At the PBE0-D3(BJ) level, the gas-phase reaction Ir(allyl)(chd) → Ir(chd) + allyl (chd: 1,3-cyclohexadiene) shows a shortest Ir-C separation between the reactant's central atom and its leaving ligand of 2.140 Å, a maximum Ir-C distance to the leaving ligand in the reactant of 2.175 Å, a summed Wiberg-Mayer bond order to the departing ligand of 1.24, a Bader charge of the leaving ligand in the reactant of -0.26 e and a D_e to unrelaxed fragments of 487 kJ mol⁻¹.